Simulation summary

freestanding Hf0.5Zr0.5O2 membrane with (111) faces and 5 cation layers, derived from the polar oIII polymorph (Pca2_1), polar axis c, Hf and Zr in alternate planes, with 1 H2O taken up on each face per 45 Å² cell | r2SCAN+rVV10 (remark: not checked against measurements; includes the effect of the field from its faces' net charge) | slab energy in excess of the bulk crystal and free H2O at 0 K, divided by the total area of both surfaces: 1.055 J m-2 | relative energy ΔE taking the bulk m-phase (P21/c) and isolated H2O at 0 K as zero: 337.6 meV per cation
freestanding HfO2 membrane with (001) faces and 6 cation layers, derived from the polar oIII polymorph (Pca2_1), polar axis c, 1×2 cell, with 1 × (F⁻ added on the positive face and O replaced by F on the negative face) per 52 Å² cell | one-shot HSE06 on r2SCAN+rVV10 orbitals and geometries (remark: not checked against measurements; includes the effect of the field from its faces' net charge) | surface excess energy per unit area, averaged over the top and bottom surfaces and referenced to the crystal and free HF and H2O at 0 K: 1.435 J m-2 | E_form referenced to monoclinic P21/c bulk and free molecular HF and H2O at 0 K: 462.9 meV per cation
freestanding ZrO2 membrane with (111) faces and 5 cation layers, derived from the polar oIII polymorph (Pca2_1), polar axis c, with 1 HCl taken up on each face per 46 Å² cell | r2SCAN+rVV10 (remark: not checked against measurements; includes the effect of the field from its faces' net charge; it may have no barrier to the lower form; only metastable) | slab energy in excess of the bulk crystal and free HCl at 0 K, divided by the total area of both surfaces: 0.949 J m-2 | relative energy ΔE taking the bulk m-phase (P21/c) and isolated HCl at 0 K as zero: 305.7 meV per cation | binding energy per adsorbed HCl relative to the pristine film (negative for favorable binding): -1.829 eV | ΔE above the lowest-energy configuration found for the same film: 31 meV per cation